Computed values

tetragonal NaLiBeGeSe₄ (I4̄) by r²SCAN (remark: doubtful: the cell and its end members may not have kept one structure) → energy of mixing from Na2BeGeSe4 and Li2BeGeSe4 in the I-4 structure 10.28 meV/atom